SeOBr2 (space group P-1)
functional: r²SCAN
net magnetization: 0.0 μB per atom

CaSbTe (space group P4/nmm)
functional: r²SCAN
net magnetization: 0.0 μB per atom

BaMnRuH6 (space group Fdd2)
functional: r²SCAN
volume per atom: 12 A^3/atom

Chevrel phase InMo6S8
functional: r²SCAN
volume per atom: 19 A^3/atom

NiAl3O6 (space group P1)
functional: r2SCAN+U
shear modulus μ: 131 GPa
Young's modulus: 333 GPa

TaO2F (space group P4/mmm)
functional: r²SCAN
formation energy: -3.1 eV per atom

SiIF5 (space group Cm)
functional: r2SCAN+rVV10
formation energy: -2.6 eV per atom

NaF3 (space group C2/m)
functional: HSE
computed VBM–CBM gap: 3.4 eV